Calculated properties

Within DFT (r2SCAN), a Zn atom (neighbours O at 1.83, 1.91 and 1.96 Å; nearest metal Zn at 2.94 Å; 2.34 Å from the defect) at an O vacancy (charge +1; the missing O was bonded to 5 Zn; nearest metals Zn at 2.2 Å, Zn at 2.2 Å, Zn at 2.3 Å, Zn at 2.4 Å and Zn at 2.7 Å) in amorphous Ga-Zn oxide (Ga:Zn = 1:5) (remark: a learned potential made the glass; it may ionize in a larger cell; this form is never the stable one in HSE06) is found to have an integrated s spin density within the atom's PAW sphere of 0.003 electrons, an atomic p spin population (PAW sphere) of 0.003 electrons and a d-orbital spin population in the atom's PAW sphere of 0.008 electrons.